Calculated properties

When monoclinic Mo₂NaO₄ in C2/c is calculated with r2SCAN+U (remark: not an altermagnet, but too close in energy to one to be ranked), the transport spin polarization for the optimal current direction is 0.00 %, the max. AM spin splitting is 0.00 eV and the average altermagnetic spin splitting is 0.000 eV.